Calculated properties

a-InGaZnO4, O atom (bonded to 2 Ga and 1 Zn; 2.80 Å from the defect) at an O vacancy holding one H (charge -1; as H on metal; the missing O was bonded to 1 Ga and 2 Zn; nearest metals Ga at 1.8 Å, Zn at 2.1 Å, In at 2.5 Å, Zn at 3.0 Å and Zn at 3.4 Å) by HSE06 on r2SCAN geometries (remark: such values missed their lab check; a learned potential made the glass; metals trap two of the electrons, and in HSE06 such forms are almost never as stable as charge +1; includes a lasting rearrangement of the glass; the sign means little, as η is near 1) → ¹⁷O quadrupolar coupling constant C_Q 3.62 MHz